We ran DFT-PBEsol on tetragonal P42/nmc HfO2 with Zn substituting 9.38% of the cation sites and charge-compensating vacancies on 4.69% of the O sites (zero stress, one Hf29Zn3O61 special quasirandom structure (SQS)) (remark: not checked against measurements; the tetragonal cell is distorted, and is tetragonal only on average) and found that its average high-frequency dielectric constant ε∞ is 5.03.
We ran hybrid DFT (HSE06) on vacancy-compensated Cr-doped Hf0.5Zr0.5O2 (monoclinic, P21/c) with 6.25% Cr on cation sites and 1.56% vacancies on O sites (zero stress, one Hf15Zr15Cr2O63 special quasirandom structure (SQS)) (remark: not checked against measurements) and found that its average high-frequency dielectric constant ε∞ is 4.39.
When monoclinic (P21/c) HfO2 with Ti on 6.25% of the cation sites (stress-free, one quasi-random Hf30Ti2O64 cell) is calculated with DFT-PBEsol (remark: not checked against measurements), the average high-frequency dielectric constant ε∞ is 5.09.
We ran r²SCAN+rVV10 on P21/c monoclinic ZrO2 with 6.25% Al and 6.25% Gd cation-site substitution and 3.12% compensating O-site vacancies (zero stress, one Zr28Al2Gd2O62 special quasirandom structure (SQS)) (remark: not checked against measurements) and found that its average high-frequency dielectric constant ε∞ is 4.71.